crystal & space group & system & theory & result & experimental value \\
\hline
scheelite-type YVO$_{4}$ & - & -3% biaxial strain in the (100) plane & r²SCAN+D3(BJ) & lowest optical phonon at the zone centre (negative if imaginary) 153.3 cm⁻¹; mean electronic relative permittivity 4.736; long-wavelength refractive index (mean over directions) 2.176 & unstrained YVO4 (I41/amd): refractive index = 1.97 (at 800 nm) \\
CsIn2 & Imma & - & DFT-PBEsol & lowest optical phonon at the zone centre (negative if imaginary) 38.82 cm⁻¹ & - \\
Hf$_{4}$RuAlC$_{2}$ & P-6m2, #187 & - & DFT-PBEsol & lowest optical phonon at the zone centre (negative if imaginary) 47.90 cm⁻¹; resistivity from phonons at 300 K (in the basal plane) 55.14 μΩ cm; resistivity from phonons at 300 K (along c) 96.47 μΩ cm; electron-phonon coupling constant λ 0.662; electrons' mean free path at 300 K 3.272 nm & - \\
LaMn$_{2}$AlGaB & P4mm, #99 & - & DFT-PBEsol & lowest optical phonon at the zone centre (negative if imaginary) 130.1 cm⁻¹ & - \\